DFT results

HSE06 (relaxed in HSE06) predicts that fluorine incorporated in place of oxygen in an amorphous In-Ga-O network (In-to-Ga ratio of 2 to 1) (averaged over sites) (remark: a learned potential made the glass; not checked against measurements; the sites that gave a value needn't be typical; some of the neutral vacancies are shallow in r2SCAN, and may ionise in a larger cell) has a Fermi level, counted upwards from the conduction band minimum, at which the ion takes two electrons and parts into a neutral O vacancy and a distant ion (charge +1) of 0.91 eV.